Cr₂ZnO₄ (space group Fd3̄m) was studied in r2SCAN+U, where its shear modulus G equals 79 GPa and its modulus of elasticity in tension equals 209 GPa.
Ag7Ga5 (space group C2/m) was studied in DFT (PBEsol), where its shear modulus G equals 20 GPa and its modulus of elasticity in tension equals 57 GPa.
Within r2SCAN+rVV10, In₃AsSe₃ (space group R3m) is found to have a shear modulus G of 20 GPa and a modulus of elasticity in tension of 52 GPa.
Within DFT (r2SCAN), Al₅Sb₃Te₃ (space group Pmm2) is found to have a shear modulus G of 23 GPa and a modulus of elasticity in tension of 57 GPa.
Sc2O2(TeO3) (space group P21/c) was studied in DFT (r2SCAN), where its shear modulus G equals 53 GPa and its modulus of elasticity in tension equals 133 GPa.
SnZn₂SiAs₄ (space group I4̄) was studied in r2SCAN+rVV10, where its shear modulus G equals 41 GPa and its modulus of elasticity in tension equals 103 GPa.
Within DFT (r2SCAN), GaOF (space group P4₁2₁2) is found to have a shear modulus G of 31 GPa and a modulus of elasticity in tension of 85 GPa.
Within r2SCAN+rVV10, Cd₅Ag₅Li₂ (space group P3m1) is found to have a shear modulus G of 18 GPa and a modulus of elasticity in tension of 49 GPa.